Calculated properties

CH₃CH(CH₃)NC(C)NCH(CH₃)CH₃* dissociation into CH₃CH(CH₃)NCC* and CH₃CH(CH₃)N* on the Co/Si-terminated CoSi₂(110) surface
functional: r2SCAN+rVV10//rev-vdW-DF2
remark: the same calculation in rev-vdW-DF2 missed its lab check
activation energy from the adsorbed reactant: 0.77 eV

gaseous Si(allyl)Me3, name: (allyl)trimethylsilane
functional: G0W0@ωB97X-D3(BJ)//ωB97X-D3(BJ)
electron binding energy of occupied level 7, numbered downward from the highest with degenerate levels taken together: 13.9 eV
electron binding energy of occupied level 8, numbered downward from the highest with degenerate levels taken together: 14.3 eV
electron binding energy of occupied level 9, numbered downward from the highest with degenerate levels taken together: 14.6 eV
electron binding energy of occupied level 10, numbered downward from the highest with degenerate levels taken together: 14.7 eV
electron binding energy of occupied level 11, numbered downward from the highest with degenerate levels taken together: 15.6 eV
electron binding energy of occupied level 12, numbered downward from the highest with degenerate levels taken together: 15.9 eV

substitutional Ir at a lattice site 0.8 Å below the stepped Ru(101̄5) surface
functional: rev-vdW-DF2
Δz of Ir from the topmost clean-surface atoms (positive outward): -0.72 angstrom
deviation of the iridium atom from the regular lattice position: 0.04 angstrom
Ir–Ru NN distance: 2.61 angstrom
AIM atomic charge q_Ir: -0.36 e
maximum host-atom displacement Δr_max: 0.02 angstrom

Rh (elemental rhodium) [Fm3̄m], (111) cleavage with H occupying interstitial sites on the fracture plane, hydrogen sheet concentration 8.0/nm², equivalent to 1 in every 2 primitive planar cells, neutral supercell, split at an interlayer distance of 2.19 Å and then relaxed, H on the exposed face
functional: DFT (r2SCAN)
work function φ (of the face with H): 5.25 eV